Computed values

AtFeNa$_{2}$O$_{6}$ (P2$_{1}$/c)
functional: r²SCAN+U
enthalpy of formation: -1.17 eV per atom

Na$_{2}$NiO$_{6}$Pu (P2$_{1}$/c)
functional: r²SCAN+U
enthalpy of formation: -1.96 eV per atom

NaTlIBr (R3m)
functional: r²SCAN+rVV10
enthalpy of formation: -1.19 eV per atom

AlFr$_{2}$H$_{6}$Na (Fm-3m)
functional: r2SCAN meta-GGA
enthalpy of formation: -0.28 eV per atom